- Si(111) surface with each topmost Si atom bonded to one Cl atom, etch step (*Si)3SiCl + NH3(g) → (*Si)3Si(NH2) + HCl(g) (NH3 replacing Cl), 1.15 nm² cell: HSE06-D3(BJ)//r2SCAN+rVV10 (remark: r2SCAN+rVV10 missed its lab check on barriers) ΔE‡ relative to the adsorbed reactants 0.96 eV, E(TS) − E(separated reactants) 0.84 eV, reverse barrier height measured from the adsorbed product state 0.68 eV, overall energy barrier (largest increase from any state to a subsequent one, including desorption) 0.96 eV
- otherwise H-terminated Ge(001)-(2×1), reaction AlCl3(g) → AlCl2* + Cl* (dissociative adsorption) at the two atoms of one dimer (bare Ge and bare Ge), 2.56 nm² cell: HSE06-D3(BJ)//r2SCAN+rVV10 with a ωB97M-V cluster correction (remark: r2SCAN+rVV10 missed its lab check on barriers; no saddle was found) forward reaction barrier from the adsorbed state 0.42 eV
- α-cristobalite SiO2(101) with 4.9 single silanols per nm², reaction Mg-O-H* + ZrCl4 → Mg-O-ZrCl3* + HCl (next cycle's ligand exchange; following O-H* + MgCp2 → O-Mg(C5H5)* + CpH and then O-Mg(C5H5)* + H2O → O-Mg(OH)* + CpH; the grafted Mg is bonded to two O and one OH of the surface), 1.63 nm² cell: HSE06-D3(BJ)//r2SCAN+rVV10 (remark: r2SCAN+rVV10 missed its lab check on barriers; no saddle was found; other bonds change too; the reference surface relaxed to a lower form; the starting fragment isn't quite the equation's; the surface rearranged as it relaxed) barrier height ΔE‡ referenced to the adsorbed reactant state 1.97 eV
- 3C-SiC(001)-2x1, H-covered except at the site, reaction H(g) + SiH3* → SiH2* + H2(g) (abstraction by a radical) at a surface Si atom, a neighbouring Si bears H, 1.52 nm² cell: r2SCAN+rVV10 (remark: this method missed its lab check on barriers; no saddle was found) activation barrier relative to the start of the reaction pathway 0.00 eV
- InN (000-1) face covered with adsorbed hydrogen, reaction Al(CH3)3(g) + H* → Al(CH3)2* + CH4(g) (exchange with a surface group; the molecule's C atom bonds to the surface group's H atom, and the rest of the molecule stays on the surface) at a surface N atom, H on three top atoms in four, 1.30 nm² cell: rev-vdW-DF2//r2SCAN+rVV10 (remark: not checked against measurements) forward reaction barrier from the adsorbed state 1.39 eV, apparent activation energy (TS relative to the separated reactants) -0.72 eV, activation energy of the reverse reaction starting from the adsorbed products 0.57 eV
- (0001) surface of β-Si<sub>3</sub>N<sub>4</sub> covered with NH<sub>2</sub> (6.0 nm⁻²) and NH (6.0 nm⁻²), reaction N-TaCl4* + N2H4 → N-TaCl3(NHNH2)* + HCl (co-reactant's ligand exchange; following N-H* + TaCl5 → N-TaCl4* + HCl; the grafted Ta is bonded to one N of the surface; one surface proton has also moved), 1.50 nm² cell: RPBE//r2SCAN+rVV10 (remark: r2SCAN+rVV10 missed its lab check on barriers; a higher saddle may lie on the way; other bonds change too) activation energy, taken as the largest minimum-to-saddle rise 1.37 eV, ΔE‡ relative to separated reactants 0.99 eV, reverse barrier from an intermediate 0.52 eV
- hydroxylated anatase-phase TiO<sub>2</sub> (001), terminal OH site density 4.7 per nm², reaction O-Ti(OtBu)3* + H2O → O-Ti(OH)(OtBu)2* + tBuOH (co-reactant's ligand exchange; following O-H* + Ti(OtBu)4 → O-Ti(OtBu)3* + tBuOH; the grafted Ti is bonded to one O and one OH of the surface), 1.28 nm² cell: rev-vdW-DF2//r2SCAN+rVV10 (remark: r2SCAN+rVV10 missed its lab check on barriers) forward reaction barrier from the adsorbed state 0.46 eV, apparent activation energy (TS relative to the separated reactants) -0.15 eV, activation energy of the reverse reaction starting from the adsorbed products 0.00 eV
- GaN(10-10) with NH<sub>2</sub> on every surface Ga and H on every surface N, one per atom, reaction N-GaMe2* + NH2 → N-GaMe(NH2)* + Me (ligand's substitution by a radical; following N-H* + GaMe3 → N-GaMe2* + CH4; the grafted Ga is bonded to one N and one NH2 of the surface), 0.99 nm² cell: r2SCAN+rVV10 (remark: not checked against measurements) forward reaction barrier from the adsorbed state 0.83 eV, apparent activation energy (TS relative to the separated reactants) 0.61 eV, activation energy of the reverse reaction starting from the adsorbed products 1.73 eV, overall energy barrier including desorption (largest rise from any state to a later one) 0.83 eV
- hydroxylated monoclinic HfO2(-111), with 2.3 terminal OH and 2.3 bridging OH per nm², reaction O-H* + Si3H8 → O-SiH2(SiH3)* + SiH4 (first ligand exchange), 1.31 nm² cell: rev-vdW-DF2//r2SCAN+rVV10 (remark: r2SCAN+rVV10 missed its lab check on barriers) barrier height ΔE‡ referenced to the adsorbed reactant state 0.90 eV, ΔE‡ relative to separated reactants 0.14 eV, E<sub>a</sub>,rev (from adsorbed products) 1.77 eV, overall energy barrier including desorption (largest rise from any state to a subsequent one) 0.90 eV
- hydroxylated Al<sub>2</sub>O<sub>3</sub>(0001) of the α phase, with 15.3 bridging OH groups per nm², reaction O-H* + (O)2GaMe* → (O)3Ga* + CH4 (later ligand exchange; following O-H* + GaMe3 → O-GaMe2* + CH4 and then O-H* + O-GaMe2* → (O)2GaMe* + CH4; the grafted Ga is bonded to two O and one OH of the surface), 1.37 nm² cell: HSE06-D3(BJ)//r2SCAN+rVV10 (remark: r2SCAN+rVV10 missed its lab check on barriers) energy barrier 1.66 eV, E<sub>a</sub>,rev (from adsorbed products) 1.30 eV
- bare rutile GeO<sub>2</sub>(110) slab, etch step *OH + *OH → *O + H2O(g) (H2O forming from OH and a neighbouring OH; once the site has reacted with 2 HCl), 1.07 nm² cell: RPBE//r2SCAN+rVV10 (remark: not checked against measurements; sensitive to the slab's thickness; the initial surface may have a lower form) activation energy E<sub>a</sub> 1.94 eV, reverse barrier height measured from the adsorbed product state 0.81 eV
- (100)-oriented Si<sub>0.5</sub>Ge<sub>0.5</sub> with a 2×1 surface whose dimer atoms each carry one H, etch step (*Si)Ge(OH)3 + H2O(g) → *SiH + Ge(OH)4(g) (H2O breaking the last Ge-Si back bond; once the site has reacted with 2 H2O), at the Ge that starts bonded to O at 1.78, O at 1.79, O at 1.80 and Si at 2.39 Å, whose 2.39 Å bond breaks, 1.22 nm² cell: rev-vdW-DF2//r2SCAN+rVV10 (remark: r2SCAN+rVV10 missed its lab check on barriers; a lower path may exist; one random arrangement of the alloy) ΔE‡ relative to the adsorbed reactants 1.91 eV, E(TS) − E(separated reactants) 1.47 eV